We ran LAK on r2SCAN geometries on an O atom (bonded to 2 Ga and 2 Zn; 3.70 Å from the defect) at interstitial H (charge +1; as a hydroxyl; nearest metals Ga at 2.3 Å, Zn at 2.4 Å, Ga at 2.5 Å, Ga at 2.5 Å and Zn at 2.6 Å) in gallium zinc oxide (amorphous, 2 Ga per 1 Zn) (remark: such values missed their lab check; a learned potential made the glass) and found that its quadrupole coupling C_Q of ¹⁷O is 3.39 MHz.
When a single Ti adatom on W(110), with half a layer of O in threefold hollows (2×1) (including any reaction with the surface) is calculated with RPBE (remark: the same calculation in r2SCAN+rVV10 missed its lab check; it reacts with the surface, and a lower structure may well be missing), the binding energy against the free atom (positive if bound) is 5.03 eV.
We ran HSE06 ΔSCF on r2SCAN+rVV10 geometries on a C atom (in C8H17CoN2; bonded to H, N and 2 C; one of 2 alike) of the adsorbed product of the step O-H* + Co(iPr-amd)2 → O-Co(iPr-amd)* + HiPr-amd (iPr-amd = N,N'-diisopropylacetamidinato) on α-cristobalite SiO2(101) with 4.9 single silanols per nm² (coverage 0.61 per nm²) (remark: its lab check passed, but had no case like this; the product may have lower forms) and found that its core-level C 1s binding energy (from the vacuum level of the adsorbate-free surface, calibrated to one measured line) is 291.10 eV.
We ran DFT-r2SCAN on a Zn atom (bonded to 4 O; 3.69 Å from the defect) at interstitial H (charge -1; as H on metal; nearest metals Zn at 1.7 Å, Ga at 1.7 Å, Zn at 2.5 Å, Zn at 2.9 Å and Zn at 3.1 Å) in non-crystalline In–Ga–Zn oxide with [In]:[Ga]:[Zn] = 1:3:6 (remark: such values missed their lab check; a learned potential made the glass; usually not the lowest form at this charge) and found that its quadrupole coupling C_Q of ⁶⁷Zn is -15.6 MHz and its field-gradient asymmetry η is 0.39.
When the dissociation of adsorbed SiHCl3 into adsorbed SiHCl2 and Cl on O-covered, Si-terminated tetragonal WSi2(112) (12.9 O nm⁻²) (supercell area of 1.24 nm²) is calculated with optB88-vdW//rev-vdW-DF2 (remark: the same calculation in rev-vdW-DF2 missed its lab check on clean surfaces' barriers; the surface itself rearranges; may include a further rebuilding of the surface; the barrier may be too low, as DFT didn't follow the whole path; it binds differently on the clean surface), the energy of the transition state less that on the clean surface, both relative to the gas is 0.60 eV.
We ran RPBE on rescaled r2SCAN geometries on interstitial B diffusion in titanium silicide TiSi2 (Cmcm) (via a kick-out step in which B replaces a lattice Si atom) (remark: not checked against measurements; one hop wasn't confirmed by a DFT saddle, so a barrier may be higher; reaching this path from the most stable site may cost more) and found that its migration barrier for diffusion in three dimensions (without zero-point energy) is 1.56 eV and its migration barrier for diffusion in three dimensions (with zero-point energy from r2SCAN) is 1.51 eV.
When the acid hydrolysis of the Si-O bond in Si(OH)3-OH by aqueous H3O⁺ (2 additional explicit water molecules, 1 M etchant, associative mechanism) is calculated with LC-ωPBE-D3(BJ)/SMD//B3LYP-D4 (remark: this method missed its lab check; the change with temperature is unreliable; probably too high, as the hydronium must stay beside the bond), the log10 of the Eyring rate per bond in s⁻¹ (80 °C, 1 mol/L of etchant) is 2.8 and the log10 of the Eyring rate per bond in s⁻¹ (160 °C, 1 mol/L of etchant) is 3.1.
When an O atom (of a hydroxyl; neighbours Zn at 2.04 Å (which has 4 O), Zn at 2.22 Å (5 O), In at 2.52 Å (6 O); H at 0.970 Å; 0.97 Å from the defect) at interstitial H (charge +1; as a hydroxyl; nearest metals Zn at 2.4 Å, Ga at 2.6 Å, Zn at 2.6 Å, Zn at 2.7 Å and In at 2.8 Å) in non-crystalline In–Ga–Zn oxide with [In]:[Ga]:[Zn] = 5:1:6 is calculated with LAK with a full core hole on r2SCAN geometries (remark: such values missed their lab check; a learned potential made the glass), the shift of the onset of the O K-edge absorption (relative to the same atom without the defect) is 1.79 eV and the shift of the centroid of the O K-edge absorption (relative to the same atom without the defect) is 0.69 eV.
When a Ga atom (bonded to 4 O; 3.06 Å from the defect) at an O vacancy (charge +2; the missing O was bonded to 1 In, 1 Ga and 1 Zn; nearest metals Zn at 2.4 Å, Ga at 2.8 Å, In at 2.9 Å, Ga at 3.1 Å and Ga at 3.2 Å) in amorphous In-Ga-Zn oxide (In:Ga:Zn = 1:2:1) is calculated with LAK on r2SCAN geometries (remark: such values missed their lab check; a learned potential made the glass; the sign means little, as η is near 1), the quadrupole coupling C_Q of ⁷¹Ga is -16.0 MHz.
When an O atom (bonded to 2 Al at 1.73 to 1.76 Å with an angle of 116°; 3.5 Å from the defect's centre; 1.7 Å into the amorphous Al2O3 from the interface) at an O dangling bond (backed by two Al) (charge +1; 0.1 Å into the amorphous Al2O3 from the interface) in a stack of amorphous Al2O3 on monolayer MoS2 is calculated with HSE06 ΔSCF on HSE06+D3(BJ) geometries (remark: atoms' shifts narrowly missed their lab check; one small model of the interface; includes a wider rearrangement of the stack; atoms move off their sites; the defect has rebonded away from its first site), the core-level O 1s binding-energy shift (relative to the same atom without the defect) is -0.13 eV.
When hafnium solute at the Σ9 (114)[1-10] coincidence-site-lattice symmetric tilt boundary in bcc molybdenum (solute concentration at the boundary of 1 atom/0.84 nm²) is calculated with RPBE (remark: the same calculation in r2SCAN missed its lab check), the segregation energy from a substitutional site in bulk Mo (negative if bound) (most stable site) is -1.23 eV.
When the magnesium aluminum oxide MgAl2O4 (Fd-3m) (spinel lattice, [1-10] shear in the (111) plane, with all other stresses relaxed) is calculated with DFT-r2SCAN, the volume change (at 1.4% shear strain) is 0.0 %, the volume change (at 3.5% shear strain) is 0.0 %, the volume change (at 7% shear strain) is -0.1 %, the volume change (at 10.5% shear strain) is -0.3 %, the volume change (at 14% shear strain) is -0.6 % and the volume change (at 17.5% shear strain) is -1.0 %.
When vanadium (V, which isn't a vacancy) on Sn's site in rutile SnO2 (P42/mnm) (net spin 0 μB at charge +1 and 1 μB at charge 0) is calculated with DFT-HSE06 (remark: such values missed their lab check), the relaxation energy (charge +1, from the geometry of charge 0) is 0.86 eV, the Huang Rhys factor (charge +1, from the geometry of charge 0) is 23, the effective phonon energy (charge +1, along the +1/0 configuration coordinate) is 30 meV, the relaxation energy (charge 0, from the geometry of charge +1) is 1.13 eV, the Huang Rhys factor (charge 0, from the geometry of charge +1) is 32 and the effective phonon energy (charge 0, along the +1/0 configuration coordinate) is 30 meV.
We ran binary-encounter-Bethe (BEB) theory on G0W0 levels//ωB97X-D3(BJ) on gaseous TaCl (name: tantalum monochloride) (remark: not checked against measurements; a ground state's spin is unsure) and found that its total electron-impact ionization cross section at 50 eV is 10.4 Å², its total electron-impact ionization cross section at 70 eV is 10.3 Å², its total electron-impact ionization cross section at 100 eV is 9.50 Å², its total electron-impact ionization cross section at 200 eV is 7.09 Å², its total electron-impact ionization cross section at 500 eV is 4.00 Å² and its total electron-impact ionization cross section at 1000 eV is 2.38 Å².
We ran DFT-HSE06 on Al_La-V_O in hexagonal La2O3 (charge -2, spin 1, on the O site with 4 La at a mean 2.39 Å, about C1 symmetry, nucleus: La with 6 O at 2.38 to 2.85 Å, 3.92 Å from the atom with the most spin) (remark: hardly checked against measurements for such a metal; the ground state is unsure; probably depends on the cell's size; the orbital term is left out, and may be large; the isotropic part lacks core polarization) and found that its isotropic ¹³⁹La hyperfine coupling a is 34.8 MHz and its axial ¹³⁹La hyperfine coupling b (A∥ = a + 2b) is 6.98 MHz.
We ran r2SCAN on HSE06 geometries on N on O's site next to N on O's site in InGaZnO4 (P2/m) (Ga and Zn ordered in rows, charge +2, spin 1, on the O site with 2 Ga and 2 Zn at a mean 1.99 Å and the O site with 3 In and 1 Zn at a mean 2.12 Å, about C1 symmetry, nucleus: Zn with 3 O at 1.96 to 2.00 Å and 1 N at 2.08 Å, 2.83 Å from the atom with the most spin) (remark: the ground state is unsure; the isotropic part lacks core polarization) and found that its isotropic ⁶⁷Zn hyperfine coupling a is 31.6 MHz and its axial ⁶⁷Zn hyperfine coupling b (A∥ = a + 2b) is 2.77 MHz.
When a Si atom (bonded to 3 Si at 2.35 to 2.45 Å; 0.0 Å from the defect's centre; 0.5 Å into the Si from the interface) at a Si dangling bond (backed by three Si) (charge -1; 0.5 Å into the Si from the interface) in a stack of SiO2 on Si(001) is calculated with HSE06 ΔSCF (remark: atoms' shifts narrowly missed their lab check; one small model of the interface; the frozen core made Si's shifts 12% too large in test molecules), the core-level Si 2p binding-energy shift (relative to the mean line inside the Si without the defect) is -1.43 eV.
We ran DFT-PBEsol on the band of the antisymmetric Hf-O stretch of OH bonded to two Hf (one mode per cell) at the reacting site before the step O-H* + O-HfCl3* → (O)2HfCl2* + HCl (earlier: HfCl4 binds at O-H and loses Cl as HCl) on amorphous HfO2 with 6.7 OH/nm² (1.2 nm² surface cell) (remark: not checked against measurements; one small patch, and a learned potential made the glass) and found that its infrared intensity (per cell, field normal to the surface) is 18 km/mol.
We ran DFT-r2SCAN on an N vacancy near the interface of SiO2 on Si3N4 (model 2) (z = 6.3 Å into a-Si3N4 (z = 0 at interface 2), bonding neighbors: 3 Si) (remark: one site in one model; the glass itself may hold the carrier; the defect moves or rebonds away from this site; not converged with the cell's size; the same calculation in HSE06 missed its lab check) and found that its transition level above valence band of amorphous Si3N4 (-1/-3) is 3.38 eV.
When Si–O bond cleavage in water of the SiON model cluster Si(NH2)3–OSiH3 by HF with added HCl (1 M pre-complexed etchant, +3 explicit H2O, associative route) is calculated with ωB97M-V/C-PCM//B3LYP-D4 (remark: this method missed its lab check), the Gibbs energy of the fourth transition state relative to the separated reactants (H transfer, 25 °C) is -69.3 kJ/mol, the Gibbs energy of the fourth intermediate relative to the separated reactants (adduct, 25 °C) is -68.8 kJ/mol and the Gibbs energy of the product complex relative to the separated reactants (25 °C) is -151.5 kJ/mol.
We ran r2SCAN+rVV10 on a free-standing (0001) film of 6 cation layers cut from wurtzite (P63mc) ZnO (2×2 cell, with 4 × (Cl⁻ added on the positive face and H⁺ added on the negative face) per 36 Å² cell) (remark: not checked against measurements; includes the effect of the field from its faces' net charge; the bare film is only metastable) and found that its energy change from the bare film (per pair of charges put on the faces, taking up HCl, negative if favorable) is -1.634 eV.
When the third TS in breaking the Si-Si bond of the silicon model cluster Si(OH)3-SiH(SiH3)2 with HF2⁻ ions in water (3 further explicit waters, etchant at 1 mol/L, associative path; at this point: H transfer) is calculated with B3LYP-D4/C-PCM, the Si-Si distance (bond to the leaving group) is 4.554 Å and the magnitude of the imaginary frequency is 676 cm-1.
We ran DFT-r2SCAN on GaSb (F-43m) (in shear on (111) along [1-10], other stresses relaxed) and found that its volume change (at 1.4% shear strain) is 0.0 %, its volume change (at 3.5% shear strain) is 0.0 %, its volume change (at 7% shear strain) is 0.0 %, its volume change (at 10.5% shear strain) is -0.1 %, its volume change (at 14% shear strain) is -0.2 % and its volume change (at 17.5% shear strain) is -0.3 %.
When the gas-phase proton-transfer reaction NbF3I2 + HI → NbF2I3 + HF is calculated with ωB97M-V//ωB97X-D3(BJ) (remark: this method missed its lab check on activation energies), the activation enthalpy at 298 K (from separated reactants, singlet path) is 43.0 kJ/mol.
When polar orthorhombic (Pca21) ZrO2 with Sn on 6.25% of the cation sites ((001) film at +2% biaxial strain, one quasi-random Zr30Sn2O64 cell) is calculated with r2SCAN+rVV10, the volume per cation site is 34.93 Å³, the mean polar displacement of the anions from their fluorite sites is 0.241 Å and the mean in-plane stress (positive if tensile) is 7.2 GPa.
When Ge_Al-Ti_Al in aluminum nitride AlN (defect charge of -2) is calculated with DFT-r2SCAN, the Bader charge of Al (mean over 2 atoms 3.4 Å from the defect's centre) is 2.41 e, the Bader charge of N (one atom 3.5 Å from the defect's centre) is -2.31 e, the Bader charge of Al (one atom 3.7 Å from the defect's centre) is 2.44 e and the Bader charge of N (mean over 2 atoms 4.2 Å from the defect's centre) is -2.41 e.
We ran LAK on r2SCAN geometries on a Zn atom (bonded to 4 O; 2.39 Å from the defect) at interstitial H (charge +1; as a hydroxyl; nearest metals Zn at 2.4 Å, Zn at 2.5 Å, Zn at 2.6 Å, Zn at 2.6 Å and Ga at 2.8 Å) in gallium zinc oxide (amorphous, 1 Ga per 5 Zn) (remark: such values missed their lab check; a learned potential made the glass; the sign means little, as η is near 1) and found that its quadrupole coupling C_Q of ⁶⁷Zn is 15.1 MHz.
We ran DFT-r2SCAN on Os diffusion via vacancies in ruthenium silicide RuSi (Pm-3m) (starting from Os_Si + V_Si, lowest-energy pair with Os moved to the Ru site) (remark: not checked against measurements; may not be converged with the cell's size; the host rearranges differently round the pair and the lone vacancy) and found that its solute-vacancy binding energy (positive if they attract) is 0.55 eV.
When a C atom (in C11H24N3Zr; bonded to 3 H and N; C-N 1.45 Å; one of 2 alike) of reacted ZrCp(NMe2)3 (turned into C11H24N3Zr (with H from the slab, on O)) on (OH + H)/Si(100)-(2×1) (one pair per dimer, all OH on one side of the row) (surface coverage 0.85 nm⁻²) is calculated with PBEsol ΔSCF on r2SCAN+rVV10 geometries (remark: not checked against measurements; the surface is metastable, as it has a lower form; other products may be lower), the core-level C 1s binding-energy shift (relative to C bonded to 3 H and N in gaseous ZrCp(NMe2)3) is -1.54 eV.
We ran rev-vdW-DF2 on the reaction IrF6* + Si* → IrF5* + SiF* on Ir(211) precovered with 3.7 Si per nm² (1.09 nm² cell) (remark: this method missed its lab check on clean surfaces' barriers; only an estimate, as no saddle converged; the clean surface's value is doubtful; it binds differently on the clean surface) and found that its energy of the transition state less that on the clean surface, both relative to the gas is 0.10 eV.
When gaseous IrHCl (name: chlorohydridoiridium) is calculated with G0W0@ωB97X-D3(BJ)//ωB97X-D3(BJ) (remark: not checked against measurements), the binding energy of occupied level 1 (counted from the highest, with levels of like energy grouped) is 9.0 eV, the binding energy of occupied level 2 (counted from the highest, with levels of like energy grouped) is 9.4 eV, the binding energy of occupied level 3 (counted from the highest, with levels of like energy grouped) is 9.6 eV, the binding energy of occupied level 4 (counted from the highest, with levels of like energy grouped) is 10.2 eV, the binding energy of occupied level 5 (counted from the highest, with levels of like energy grouped) is 10.5 eV and the binding energy of occupied level 6 (counted from the highest, with levels of like energy grouped) is 12.1 eV.
We ran DD-PBE0 on HSE06 geometries on In_Ga-S_O in monoclinic Ga2O3 (charge state +1, S = 1/2, at the O site coordinated by 3 Ga (mean bond length 1.91 Å) and the Ga site coordinated by 6 O (mean bond length 2.00 Å), approximately C1 symmetry) (remark: this charge is never the stable one) and found that its net spin on all the Ga atoms is 0.00 electrons, its net spin on all the In atoms is 0.04 electrons, its net spin on all the O atoms is 0.49 electrons and its net spin on all the S atoms is 0.48 electrons.